DFT results

Task: estimate the transition-state theory on r2SCAN+rVV10 result for a gallium adatom on platinum (111) (remark: this method missed its lab check on barriers; the program warned about an electronic state).
Answer: rate per path of hopping in the easiest direction (25 °C) 2e+09 s⁻¹, rate per path of hopping in the easiest direction (100 °C) 8.3e+09 s⁻¹, rate per path of hopping in the easiest direction (250 °C) 4.3e+10 s⁻¹ and rate per path of hopping in the easiest direction (400 °C) 1.1e+11 s⁻¹